Computed values

At the DD-RSH-CAM level, boron substituting for nitrogen in sinoite (disilicon dinitride oxide) (remark: the host's gap may be too wide) shows a (+4/+2) transition level above the valence band of 1.39 eV, a (+4/+2) transition level below the conduction band of 6.72 eV, a (+2/0) transition level above the valence band of 1.59 eV, a (+2/0) transition level below the conduction band of 6.52 eV, a (0/-1) acceptor level above the valence band of 4.27 eV and a (0/-1) acceptor level below the conduction band of 3.84 eV.

According to r²SCAN + defect scattering theory, the oxygen interstitial in tetragonal Zr$_{2}$Si (dizirconium silicide) (I4/mcm) (remark: not checked against measurements) has an isotropic average of the dilute-limit defect resistivity per at.% of 31.5 μΩ cm per at.%, an a-axis residual resistivity per atomic percent in the dilute limit of 40.5 μΩ cm per at.% and a specific residual resistivity along the c axis (dilute limit) of 13.7 μΩ cm per at.%.